crystal & symmetry & case & method & remark & result \\
\hline
Ag3NbSe2Te2 & Cmm2 & Cd substituting for Ag (site 2 of 2), 1 in 12 & PBEsol & - & net μ_spin per cell 1 μ_B; maximum local spin moment 0.283 μ_B \\
MnFe6Pt2Ni & P4mm & - & PET-OMat-S (machine-learned potential) & - & bulk elastic modulus 164 GPa \\
Nb2MnSi2 & P4/mbm & (100) surface plane, 9.5-Å-thick slab & HSE06 & not the ground state & density of states within about 0.2 eV of the Fermi energy 0.426 states/eV per atom; spin polarization near the Fermi level 0.49 %; maximum local spin moment 4.167 μ_B \\
Cu7Al & R-3m & - & r²SCAN & - & a-axis length 2.587 Å; length of lattice vector c 49.27 Å; ρ_calc 8.234 g/cm3; mean NN distance 2.532 Å; shortest interatomic distance d_min 2.523 Å \\
fluorite-type CoSi2 & Fm-3m & Be substituting for Si, 1 in 32 & r²SCAN & doubtful & energy of substitution 1.19 eV \\
PtZn3 & I4/mmm & (100) surface plane, 9.3-Å-thick slab & PBEsol & - & electron work function 4.55 eV \\
MgCu2P2O8 & C2 & neutral Cu vacancy (site 1 of 2), 52-atom cell & r²SCAN & - & calculated largest gap near EF 0.409 eV; calculated electronic gap between occupied and empty levels 0.029 eV \\
ZnTe & P6_422 & (11-20) surface plane, 5.0-Å-thick slab & HSE06 & - & mean NN distance 2.580 Å; geometric slab thickness excluding atomic radii 3.944 Å; shortest interatomic distance d_min 2.505 Å \\